compound	symmetry	system	theory	remark	Voronoi spin population of the atom [electrons]
4H-carborundum	-	As–B defect pair (As<sub>Si</sub>–B<sub>C</sub>), 4H polytype, charge +1, spin 1/2, on the quasi-cubic site of C and the quasi-cubic site of Si, about C1 symmetry, nucleus: Si with 4 C at 1.88 to 1.91 Å, 4.77 Å from the atom with the most spin	r2SCAN on HSE06 geometries	probably depends on the cell's size	0.011
HfO2	Pca21	C on O's site next to Ti on Hf's site, charge +1, spin 1/2, on the O site with 3 Hf at a mean 2.10 Å, about C1 symmetry, nucleus: Ti with 6 O at 1.92 to 2.20 Å and 1 C at 1.94 Å, part of the defect, 1.94 Å from the atom with the most spin	PBEsol on HSE06 geometries	this charge is never the stable one; the electron may be partly the host's own	0.166